* Sc15VReRu8Pt7 (R3m): GGA-PBEsol calculated band gap 0.00 eV
* In2SiO5 (P-1): the study of doping limits (r2SCAN, against HSE06's band edges) p-type pinning level E_pin − E_VBM 1.26 eV, E_CBM − E_pin for n-type doping -0.85 eV
* CsNd2CuSe4 (P2/m): HSE (remark: 4f levels left out) calculated band gap 2.09 eV
* TaNiAs2 (Pnma): r²SCAN density ρ 10.02 g/cm^3, formation energy with respect to competing phases 178 meV/atom, cohesion energy 4.88 eV per atom, N(EF) 0.30 per eV per atom
* TlBaHfTaO6 (F-43m): G0W0@r2SCAN calculated Eg,dir − Eg (G0W0, no excitonic effects) 0.26 eV
* Rb2Nb6P3S6 (P-62m): r²SCAN net magnetic moment μ 0.00 Bohr magnetons per atom
* MnO2 (Pa-3): r²SCAN shear modulus G 165 GPa, Young modulus 412 GPa
* Lu2HfO5 (Pnma): r²SCAN cell volume per atom 13.2 Å3/atom